WC predicts that PdNiSi in P4/nmm (remark: doubtful: it includes the strain energy of another functional's geometry) has a formation energy of -0.70 eV/atom.

r2SCAN+D4 gives orthorhombic AtBr2I in No. 36 a formation energy of -0.40 eV/atom.

MACE-MPA-0 (machine-learned potential) gives V2Os in P-3m1 a formation energy of -0.27 eV/atom.

DFT-HSE06 gives VMnAl2 in P4/mmm (remark: doubtful) a formation energy of -0.23 eV/atom.

optB88-vdW gives rhombohedral Nb6Pt7 in No. 166 (remark: doubtful: it includes the strain energy of another functional's geometry) a formation energy of -0.44 eV/atom.

SCAN predicts that tetragonal SiW in No. 129 (remark: doubtful: it includes the strain energy of another functional's geometry) has a formation energy of -0.18 eV/atom.

DFT (LDA) gives tetragonal AlGa2 in No. 139 (remark: doubtful: it includes the strain energy of another functional's geometry) a formation energy of 0.04 eV/atom.

DFT-PBEsol gives rhombohedral F6IK in No. 166 a formation energy of -1.98 eV/atom.